Computed values

With ωB97M-V/C-PCM//B3LYP-D4, we obtain for the Si–H oxidation reaction of Si(OH)3-H with the HO2⁻ ion in aqueous solution (3 more waters included explicitly, 1 mol dm⁻³ etchant, oxidation proceeds stepwise) (remark: this method missed its lab check; probably too high, as this functional overestimates saddles with a long O-O bond) a ΔG‡ of TS2 for H transfer with O–H formation, Si–H cleavage and O–O cleavage at 25 °C, measured from the separated reactants of 46.4 kJ mol⁻¹. With ωB97M-V/SMD//B3LYP-D4, we obtain for Si-Si bond breaking by HO2⁻ in water via the O-O-preserving pathway for silicon modeled as a SiH2(SiH3)-SiH3 cluster (3 added explicit waters, c(etchant) = 1 mol/L, along the associative path) (remark: this method missed its lab check; no saddle was found, so a constrained structure stands in for it) a free energy of the second transition state (Si–Si bond breaking) with respect to the isolated reactants at 25 °C of 62.2 kJ mol⁻¹. Calculations on B–O scission by HF(aq) + H3O⁺(aq) in borosilicate glass modeled as the B(OH)2–OSi(OH)3 cluster (associative reaction path, 1 M etchant as a preformed complex, 3 added explicit waters) with r2SCAN-D4/SMD//B3LYP-D4 (remark: this method missed its lab check; in ωB97M-V/SMD it lies below a neighboring minimum, so is no barrier from that side) yield a Gibbs free energy change from the isolated reactants to the second transition state (hydrogen transfer) at 25 °C of 3.7 kJ mol⁻¹. With LC-ωPBE-D3(BJ)/SMD//B3LYP-D4, we obtain for hydrolytic cleavage of the silicon–carbon bond in Si(OH)3-CH2SiH3 (a molecular model for SiC or SiCO) by H3O⁺ in aqueous acid (1 further explicit water, etchant at 1 mol/L, dissociative path) (remark: this method missed its lab check; no saddle was found, so a constrained structure stands in for it; with so few waters the separated reactants lie too high, so the etchant seems too reactive) a Gibbs energy of the second transition state relative to the separated reactants (Si-C breaks, 25 °C) of 151.8 kJ/mol and a G(TS3, Si-O forming) − G(separated reactants) at 25 °C of 125.8 kJ mol⁻¹. Calculations on the cleavage of the Ta–O bond by HCl in water for the TaO(OH)2-OTaO(OH)2 cluster model of Ta2O5 (with 3 extra waters treated explicitly, 1 mol L⁻¹ preassembled etchant, metal first coordinates the incoming group) with ωB97M-V/SMD//B3LYP-D4 (remark: this method missed its lab check; no saddle was found, so a constrained structure stands in for it; includes the metal's uptake of water; the metal may hold too few waters; forms with a further bridge, which can be much lower, were left out) yield a G(TS2) − G(separated reactants) for the Ta–O bond-breaking step at 25 °C of -56.0 kJ mol⁻¹. Calculations on the aqueous cleavage of the Si-N bond of Si(OH)3-N(SiH3)2 (a cluster model of silicon nitride) by water (helped by NH4⁺) (3 further explicit waters, etchant at 1 mol/L, associative path) with ωB97M-V/C-PCM//B3LYP-D4 (remark: this method missed its lab check; in ωB97M-V/SMD it lies below a neighboring minimum, so is no barrier from that side) yield a ΔG(TS2, Si–N cleavage + 2 H transfers) vs. separated reactants at 25 °C of 92.7 kJ mol⁻¹. With LC-ωPBE-D3(BJ)/SMD//B3LYP-D4, we obtain for the attack of HF2⁻, accompanied by NH4⁺, that cleaves the Si–O bond of Si(OSiH3)(OH)2-OSiH3 (a molecular model of SiO2) in water (associative reaction path, 1 M etchant as a preformed complex, 3 added explicit waters) (remark: this method missed its lab check; in ωB97M-V/SMD it lies below a neighboring minimum, so is no barrier from that side) a Gibbs free energy change from the isolated reactants to the second transition state (hydrogen transfer) at 25 °C of 40.6 kJ mol⁻¹ and a relative Gibbs energy of TS3 (Si-O scission, 25 °C, separated reactants = 0) of 43.3 kJ mol⁻¹. Calculations on the reaction of the HF2⁻ anion with SiH(GeH3)2–GeH3 (model compound for SiGe) that cleaves the Si–Ge linkage in water (3 added explicit waters, c(etchant) = 1 mol/L, along the associative path) with ωB97M-V/C-PCM//B3LYP-D4 (remark: this method missed its lab check; no saddle was found, so a constrained structure stands in for it) yield a G(TS2) − G(separated reactants) for the Si–Ge bond-breaking step at 25 °C of 88.3 kJ mol⁻¹.